| formula | space group | system | functional | remark | result |
|---|---|---|---|---|---|
| Ag2PdO2 | Immm | electrons | r²SCAN + SOC | The undoped crystal's own electrons and holes change the coefficient by 10 μV/K or more up to 10¹⁸ per cm³ at 300 K, up to 10¹⁹ at 600 K and up to 10²⁰ at 900 K, and the second set's often at heavier doping and lower temperature too. Those values hang on the gap, and on giving electrons and holes the same relaxation time. r2SCAN usually makes a gap too narrow. HSE06 gives these bands a gap of 1.10 eV | peak thermoelectric power factor per relaxation time at 300 K 8.7 ×10¹⁰ W/(m K² s); peak thermoelectric power factor per relaxation time at 600 K 25 ×10¹⁰ W/(m K² s); peak thermoelectric power factor per relaxation time at 900 K 44 ×10¹⁰ W/(m K² s) |
| orthorhombic CsTbCdSe₃ | Cmcm | - | r²SCAN+rVV10 | - | c_V(298 K) 0.227 J/(g K) |
| B-type yttrium(III) oxide | - | at a temperature of 300 K | r²SCAN | - | frequency at 50% cumulative lattice thermal conductivity 64 1/cm; frequency at 90% cumulative lattice thermal conductivity 213 1/cm |
| rhombohedral MgCoFe₄O₈ | R3m | - | r²SCAN+U | - | formation energy relative to the convex hull 13 meV per atom; density 4.85 g/cm³ |